Simulation summary

Compound  Space group  Theory  Average QTAIM atomic volume of Sc [Å^3]  Average QTAIM atomic volume of Ti [Å^3]  Average QTAIM atomic volume of O [Å^3]
Sc2Ti4O9  Cc  r2SCAN+U  8.4  8.3  13.0